Task: estimate the r2SCAN meta-GGA result for a neutral missing oxygen atom in cubic LaO₆Y₃ (space group Ia3̄, cubic) (O-rich chemical potentials).
Answer: formation energy 6.92 eV

Task: estimate the HSE06 hybrid DFT result for a missing germanium atom in orthorhombic GeMg₂N₄Sn (space group Pmn2₁, orthorhombic).
Answer: transition level above valence band (+1/0) 1.71 eV and transition level below conduction band (+1/0) 1.02 eV